First-principles data

Q: What does rev-vdW-DF2//r2SCAN+rVV10 give for the reaction O-H* + Ir(MeCp)(chd) → O-Ir(MeCp)(chd·H)* (Ir(MeCp)(chd) = (1,3-cyclohexadiene)(methylcyclopentadienyl)iridium) on amorphous SiO2 with 4.1 OH per nm² (1.45 nm² cell) (remark: not checked against measurements; one patch of a glass that a learned potential made; the slab has a lower form)?
A: The ΔE, separated reactants → adsorbed products is -0.93 eV.

Task: estimate the optB88-vdW//r2SCAN+rVV10 result for the reaction Ru(EtCp)2 → C14H17Ru* + H* (by C-H scission, on the surface's metal atoms; Ru(EtCp)2 = bis(ethylcyclopentadienyl)ruthenium) at a full inhibitor layer of (dimethylamino)dimethyl(octyl)silane (bound by SiMe2(nOct)(NMe2) → SiC12H28N* + ½ H2; 1.1 per nm²), less one molecule per cell, on pristine (100) surface of TiN (surface cell area 1.78 nm²) (remark: not checked against measurements).
Answer: ΔE, separated reactants → adsorbed products -0.65 eV

Task: estimate the rev-vdW-DF2//r2SCAN+rVV10 result for the reaction Hf(NMe2)4 → C8H23HfN4* + H* (by C-H scission; Hf(NMe2)4 = tetrakis(dimethylamido)hafnium) at a full inhibitor layer of (diethylamino)trimethylsilane (bound by SiMe3(NEt2) → SiC7H18N* + ½ H2; 1.9 per nm²), less one molecule per cell, on bare Ru(0001) (1.57 nm² cell) (remark: not checked against measurements).
Answer: ΔE, separated reactants → adsorbed products -3.29 eV

Q: What does r2SCAN+rVV10 give for the reaction C4H7O2* + H2O → nPrCOOH + OH* at a full inhibitor layer of butanoic acid (bound by nPrCOOH → C4H7O2* + ½ H2; 6.1 per nm²) on clean copper (111) surface (surface cell area 1.48 nm²) (remark: this method missed its lab check on layers' densities and losses)?
A: The ΔE, separated reactants → adsorbed products is 0.04 eV, the reaction energy including product desorption, relative to the separated reactants is 0.94 eV, the overall reaction energy, separated reactants to separated products (annealed surface) is 0.47 eV and the energy required to desorb the gaseous product is 0.90 eV.

Q: What does rev-vdW-DF2//r2SCAN+rVV10 give for the reaction [C4H9S]* + MoO2Cl2 → Cl* + [C4H9S]MoO2Cl* at a full inhibitor layer of butanethiol (bound by BuSH + OH* → C4H9S* + H2O; 3.8 per nm²), less one molecule per cell, on hydroxylated m-HfO2(-111) (2.3 terminal OH/nm², 2.3 bridging OH/nm²) (surface cell area 1.31 nm²) (remark: not checked against measurements; in the adsorbed product the ligand only bridges to the surface)?
A: The ΔE, separated reactants → adsorbed products is -1.55 eV.

Q: What does r2SCAN+rVV10 give for the reaction HfCp(NMe2)3 → Hf(NMe2)3* + C5H5* (HfCp(NMe2)3 = (cyclopentadienyl)tris(dimethylamido)hafnium) on Mo(110), with half a layer of O in threefold hollows (2×1) (1.12 nm² cell) (remark: not checked against measurements)?
A: The ΔE_rxn (separated reactants → adsorbed products, surface annealed) is -2.37 eV.

Q: What does HSE06-D3(BJ)//r2SCAN+rVV10 give for the reaction Ru(cymene)(chd·H)* + H2 → RuH(cymene)* + chd·H2 on AlN(0001), with NH2 on three in four of the top Al atoms and NH3 on the rest, carrying the product of N-H* + Ru(cymene)(chd) → N-Ru(cymene)(chd·H)* (surface cell area 1.00 nm²) (remark: not checked against measurements; the polar slab has an unscreened field; the precursor's own reaction is doubtful)?
A: The ΔE, separated reactants → adsorbed products is -1.26 eV, the reaction energy including product desorption, relative to the separated reactants is -0.46 eV, the overall reaction energy, separated reactants to separated products (annealed surface) is -0.67 eV and the energy required to desorb the gaseous product is 0.80 eV.

Task: estimate the rev-vdW-DF2//r2SCAN+rVV10 result for the reaction Ru(acac)(CO)2* + H2 → RuH(CO)2* + Hacac on amorphous Ta2O5 with 4.7 OH per nm², carrying the product of O-H* + Ru(acac)2(CO)2 → O-Ru(acac)(CO)2* + Hacac (surface cell area 1.27 nm²) (remark: not checked against measurements; one patch of a glass that a learned potential made; the precursor's own reaction is doubtful; the reference surface relaxed to a lower form; the slab has a lower form).
Answer: ΔE, separated reactants → adsorbed products 0.31 eV, reaction energy including product desorption, relative to the separated reactants 0.89 eV and energy required to desorb the gaseous product 0.58 eV

Q: What does r2SCAN+rVV10 give for the reaction MoF6 → MoF5* + F* at a full inhibitor layer of butanethiol (bound by BuSH → C4H9S* + ½ H2; 6.1 per nm²) on clean tungsten (110) surface (surface cell area 1.48 nm²) (remark: not checked against measurements; other bonds change too; the inhibitors move aside, over an unknown barrier)?
A: The ΔE, separated reactants → adsorbed products is -2.03 eV.

Q: What does rev-vdW-DF2//r2SCAN+rVV10 give for the reaction GeCl4 → GeCl3* + Cl* (opening one of the surface's Si-Ge bonds) on 2×1 reconstruction of the Si0.5Ge0.5 (100) surface terminated with one hydrogen per dimerized atom (surface cell area 1.22 nm²) (remark: not checked against measurements; one random arrangement of the alloy; other bonds change too)?
A: The ΔE, separated reactants → adsorbed products is 0.17 eV.